Calculated properties

* the aqueous cleavage of the Ge-Si bond of Ge(OH)3-SiH3 (a cluster model of SiGe) by HF with H3O⁺, 3 further explicit waters, etchant at 1 mol/L, its parts already together, associative path: ωB97M-V/SMD//B3LYP-D4 (remark: this method missed its lab check; ωB97M-V's barriers for Ge and SiGe are far above those from measured etch rates) ΔG‡ at 25 °C (maximum rise in G from the reactants or any prior on- or off-path minimum) 195.3 kJ/mol, log10 k (Eyring, per bond, k in s⁻¹, 25 °C, 1 M preassociated etchant) -21.4
* amorphous In-Ga oxide (In:Ga = 1:1), O atom (bonded to 3 In and 1 Ga; 3.18 Å from the defect) at an O vacancy (charge 0; the missing O was bonded to 2 In and 1 Ga; nearest metals Ga at 1.6 Å, In at 2.0 Å, In at 2.3 Å, In at 3.6 Å and In at 3.7 Å): DFT-r2SCAN (remark: such values missed their lab check; a learned potential made the glass) ¹⁷O NMR quadrupolar coupling parameter C_Q 1.24 MHz, η (EFG) 0.74
* amorphous multicomponent oxide with In, Ga and Zn cations in a mole ratio of 1:3:2, Zn atom (bonded to 4 O; 2.32 Å from the defect) at interstitial H (charge -1; as H on metal; nearest metals Ga at 1.6 Å, Zn at 2.3 Å, Zn at 2.4 Å, Ga at 2.7 Å and Zn at 3.1 Å): HSE06 on r²SCAN geometries (remark: such values missed their lab check; a learned potential made the glass; usually not the lowest form at this charge) zinc-67 quadrupolar coupling C_Q 32.6 MHz
* interstitial H near the SiO2/GaN interfaces on both polar faces, 1.2 Å from interface 1 on the GaN side, Ga-polar GaN(0001)/SiO2, bound to 1 N in the +1 charge state and 1 Ga in the -1 state: DFT-r2SCAN (remark: one site in one model; its depth differs with its charge; the same calculation in HSE06 missed its lab check) thermodynamic charge transition level ε(+1/-1) referenced to the GaN valence band maximum 1.20 eV
* monoclinic gallium oxide, P_i defect, defects of charge +5 at 1×10²⁰ cm⁻³, no scattering by free electrons or holes, mean over crystal directions: r²SCAN + T-matrix and Boltzmann transport (remark: this method missed its lab check on dopants that give free carriers; the defect's scattering is probably a little low; rough, as a distortion around the defect is nearly unstable) κL at 200 K 10.8 W m⁻¹ K⁻¹, κL at 400 K 7.08 W m⁻¹ K⁻¹, κL at 600 K 5.44 W m⁻¹ K⁻¹
* amorphous In-Ga oxide (In:Ga = 1:2), O atom (bonded to 2 In and 2 Ga; 3.74 Å from the defect) at an O vacancy (charge +2; the missing O was bonded to 3 In and 1 Ga; nearest metals In at 2.3 Å, In at 2.3 Å, Ga at 2.5 Å, In at 2.9 Å and Ga at 3.6 Å): DFT-r2SCAN (remark: such values missed their lab check; a learned potential made the glass; includes a lasting rearrangement of the glass) ¹⁷O NMR quadrupolar coupling parameter C_Q 3.44 MHz, η (EFG) 0.78
* gaseous Y(allyl)2, name: bis(allyl)yttrium: ωB97M-V//ωB97X-D3(BJ) (remark: not checked against measurements; a ground state's spin is unsure) EA_adiab 0.62 eV
* interstitial C near the interface of nitrided SiO2 on 4H-SiC(11-20), 0.9 Å into the 4H-SiC from interface 2, bonded to 1 O at charge +2, bonded to 1 N + 3 Si at charge -2: DFT-HSE06 (remark: one site in one model; this method missed its lab check) effective electron correlation energy, U_eff, of the defect in charge state 0 1.82 eV
* RuO4 on clean Pt(111), molecular adsorbate, areal density 0.94 nm⁻²: r²SCAN+rVV10 shortest O-Pt bond length between adsorbate and surface 2.02 Å, largest change in Ru-O bond length on adsorption 0.109 Å
* rutile germanium dioxide (P42/mnm), diffusion of the Ta_Ge-Va_Ge complex, path: the lowest for long-range travel along one line, charge -3: DFT-r2SCAN (remark: a rival form or path lies close; not checked against measurements) Em(ΔV/V0 = -1.5%, hydrostatic strain) 4.380 eV, Em(ΔV/V0 = +1.5%, hydrostatic strain) 4.023 eV, migration barrier Em (ε_biaxial = -2%, (001) plane) 4.517 eV, migration barrier Em (ε_biaxial = +2%, (001) plane) 3.801 eV, migration energy at -1% strain under uniaxial stress along [100], most favorable orientation 4.247 eV, migration energy at +1% strain under uniaxial stress along [100], most favorable orientation 4.148 eV
* amorphous gallium-zinc oxide (5:1 Ga:Zn), O atom (bonded to 2 Ga and 1 Zn; 2.98 Å from the defect) at an O vacancy holding two H (charge 0; as two H on metals; the missing O was bonded to 3 Ga; nearest metals Ga at 1.8 Å, Ga at 2.1 Å, Ga at 2.2 Å, Ga at 3.1 Å and Zn at 3.4 Å): DFT-r2SCAN (remark: not checked against measurements; a learned potential made the glass; with the core hole its sign may differ) ΔEB(O 1s, initial state) with respect to the pristine-film O average -0.19 eV, O 1s binding energy shift in the initial-state approximation, relative to the same atom without the defect 0.08 eV
* Mo(110), with half a layer of O in threefold hollows (2×1), surface Mo atom (bonded to O, H and 10 Mo; 1.2 Å below the adsorbate-free surface's top heavy atom; one of 2 alike) beside reacted SiH2(NEt2)2 (split into C8H21N2Si (on O) and H (on Mo)), coverage 0.55 per nm²: r²SCAN on r²SCAN+rVV10 geometries (remark: other products may be lower) Q_Bader of Mo (ground state) 0.47 e, Bader charge of Mo with the core hole (hole charge included) 0.02 e